First-principles data

Task: estimate the r²SCAN result for ZnSe (F-43m) at a substitutional I doping level of 3.4×10²⁰ cm⁻³ (Se-site dopant fraction x = 1.56%) (periodically doped with neutral impurities, r2SCAN cell parameters from before doping) (remark: the same calculation in HSE06 missed its lab check).
Answer: spin–orbit coupling (SOC) correction to the optical mass for rigid-band filling of the pure host to the same electron density 0.0 %

Task: estimate the r²SCAN result for rutile GeO2 (P42/mnm) with a 6.25% Ta fraction on the Ge sublattice (2.2×10²¹ cm⁻³) (periodically doped with neutral impurities, r2SCAN cell parameters from before doping) (remark: the same calculation in HSE06 missed its lab check; dopant states pin the Fermi level, so the carrier count is an estimate).
Answer: spin–orbit coupling (SOC) correction to the optical mass for rigid-band filling of the pure host to the same electron density 0.0 %

Q: What does r²SCAN give for CdTe (F-43m) at a substitutional Cl doping level of 2.3×10²⁰ cm⁻³ (Te-site dopant fraction x = 1.56%) (periodic neutral dopants, pristine r2SCAN+rVV10 cell) (remark: the same calculation in HSE06 missed its lab check)?
A: The spin–orbit coupling (SOC) correction to the optical mass for rigid-band filling of the pure host to the same electron density is 1 %.

Task: estimate the r²SCAN result for substitutionally Al-doped MgZnO2 (Pmc21, 6.25% of Mg sites, 1.3×10²¹ cm⁻³) (ordered alloy, periodic dopants in charge state q = 0, undoped lattice parameters from r2SCAN) (remark: the same calculation in HSE06 missed its lab check).
Answer: spin–orbit coupling (SOC) correction to the optical mass for rigid-band filling of the pure host to the same electron density 0.0 %

Q: What does r2SCAN on r2SCAN+rVV10 geometries give for Cl_S-doped HfS2 (P-3m1) at 2.08% site fraction, 6.2×10²⁰ Cl/cm³ (bulk layered material, neutral dopants in a periodic supercell, r2SCAN+rVV10 lattice constants of the pristine host) (remark: the same calculation in HSE06 missed its lab check)?
A: The spin–orbit coupling (SOC) correction to the optical mass for rigid-band filling of the pure host to the same electron density is 0.0 %.

Task: estimate the r²SCAN result for rutile GeO2 (P42/mnm) with a 3.12% Cl fraction on the O sublattice (2.2×10²¹ cm⁻³) (periodically doped with neutral impurities, r2SCAN cell parameters from before doping) (remark: the same calculation in HSE06 missed its lab check).
Answer: spin–orbit coupling (SOC) correction to the optical mass for rigid-band filling of the pure host to the same electron density 0.0 %

Q: What does r²SCAN give for BP (F-43m) at a substitutional Sn doping level of 6.7×10²⁰ cm⁻³ (B-site dopant fraction x = 1.56%) (periodically doped with neutral impurities, r2SCAN cell parameters from before doping) (remark: the same calculation in HSE06 missed its lab check)?
A: The spin–orbit coupling (SOC) correction to the optical mass for rigid-band filling of the pure host to the same electron density is 0.0 %.

Task: estimate the r²SCAN result for Zn2SnO4 (P4122) with Ga on 3.12% of the Zn sites (7.7×10²⁰ cm⁻³) (periodic array of neutral dopants, site beside 6 O, at the undoped r2SCAN lattice, site symmetry 2) (remark: the same calculation in HSE06 missed its lab check; another form is close in energy, and other methods may prefer it).
Answer: spin–orbit coupling (SOC) correction to the optical mass for rigid-band filling of the pure host to the same electron density 0.0 %

Q: What does r²SCAN give for Si3Ge (P-4m2) doped with bismuth to 3.8×10²⁰ cm⁻³ (1.04% of the silicon sites) (ordered alloy, periodic neutral dopants, site beside 2 Si and 2 Ge, undoped r2SCAN lattice, site symmetry mm2) (remark: the same calculation in HSE06 missed its lab check; another form is close in energy, and other methods may prefer it)?
A: The spin–orbit coupling (SOC) correction to the optical mass for rigid-band filling of the pure host to the same electron density is 0.0 %.

Q: What does r²SCAN give for bulk AlAs (F-43m) in which Te substitutes for 6.25% of the As (N_Te = 1.4×10²¹ cm⁻³) (periodically doped with neutral impurities, r2SCAN cell parameters from before doping) (remark: the same calculation in HSE06 missed its lab check)?
A: The spin–orbit coupling (SOC) correction to the optical mass for rigid-band filling of the pure host to the same electron density is 0.0 %.

Q: What does r2SCAN on r2SCAN+rVV10 geometries give for 2H-WS2:N (P63/mmc, [N] = 3.7×10²⁰ cm⁻³, 1% of S sites) (bulk layered material, neutral dopants in a periodic supercell, r2SCAN+rVV10 lattice constants of the pristine host) (remark: the same calculation in HSE06 missed its lab check)?
A: The rigid-band optical mass change on switching on spin-orbit coupling (undoped host at the same hole concentration) is 0.0 %.